DFT results

| crystal | system | functional | remark | distance from Al to its nearest atom [Å] |
|---|---|---|---|---|
| aluminum interstitial in amorphous Hf₂Si₂O₅N₂ | q = +1, average of the lowest-energy sites of the cells | r2SCAN | this method missed its lab check; a learned potential made the glass; charge or spin leaves the guest in some cells | 1.73 |